## Ti$_{2}$CN in P3m1, #156
DFT-r2SCAN results
formation energy from the elements: -1.5 eV per atom

## NiCoW$_{2}$ in Pmmm, #47, +1.5% (001) biaxial strain
DFT-PBE results
density of states within about 0.2 eV of the Fermi energy: 0.754 states/eV per atom
average electron speed at the Fermi level: 3.643 10⁵ m/s
strain energy: 9.588 meV per atom
average of the two in-plane principal stresses (tension taken as positive): 7.855 GPa

## Ti$_{2}$ZrPb$_{3}$O$_{9}$ in Pmm2, #25, +0.8% (001) biaxial strain
DFT-PBE results
remark: doubtful
c lattice constant: 4.553 Å

## LiZn in P4/mmm
DFT (LDA) results
remark: without LO-TO splitting
highest-frequency Γ mode without LO–TO splitting: 378 1/cm